DFT results

monoclinic hafnium dioxide, Li-N pair (Li$_{i}$–N$_{O}$) by HSE06 (remark: N_O–Li_i(+6) may not be converged) -> net spin moment (charge +6) 0 μB
beta-gallia in C2/m, Li-F pair (LiGa–FO) by HSE06 -> net spin moment (charge +1) 2 μB, net spin moment (charge 0) 1 μB, net spin moment (charge -1) 0 μB
monoclinic zirconium oxide in P2$_1$/c, Ti-Sc pair (TiZr–ScZr) by HSE06 (remark: the host may rearrange around Sc_Zr–Ti_Zr(+2); another spin is within 0.1 eV) -> net spin moment (charge +2) 3 μB
alpha-aluminium oxide in R$\bar{3}$c, vacancy-F pair (VO–FO) by HSE06 (remark: F_O–v_O(-2) has rearranged away from the named sites) -> net spin moment (charge -2) 1 μB
ordered Hf$_{0.5}$Zr$_{0.5}$O$_2$ in Pc, O-Si pair (O$_{i}$–Si$_{Hf}$), ordered alloy phase by HSE06 (remark: some electrons of Si_Hf–O_i(-4) may be the host's own; Si_Hf–O_i(-4) may not be converged) -> net spin moment (charge -4) 0 μB
4H-silicon carbide, S-S pair (SC–SC) by HSE06 -> net spin moment (charge +3) 1 μB, net spin moment (charge +2) 0 μB, net spin moment (charge +1) 1 μB, net spin moment (charge 0) 0 μB
α-quartz SiO2 in P3221, C on O's site next to Mg on Si's site by HSE06 (remark: C_O–Mg_Si(-4) may not be converged) -> net spin moment (charge -4) 0 μB
diamond cubic silicon in Fd$\bar{3}$m, Cr-Al pair (Cr$_{i}$–Al$_{Si}$) by HSE06 -> net spin moment (charge +1) 4 μB, net spin moment (charge 0) 5 μB